Calculated properties

Within harmonic transition-state theory on rev-vdW-DF2, the NH3* + O* → NH2* + OH* step on Al-terminated ZrAl3(110) with the D0₂₃ structure (remark: this method missed its lab check on barriers; the barrier may be too low, as DFT didn't follow the whole path) is found to have a log10(kf/s⁻¹) at 200 °C, per site at unit coverages of 4.9, a log10(kf/s⁻¹) at 300 °C, per site at unit coverages of 6.0, a log10(kf/s⁻¹) at 400 °C, per site at unit coverages of 6.8 and a log10 kb (s⁻¹ per site, unit coverages) at 300 °C of 3.5.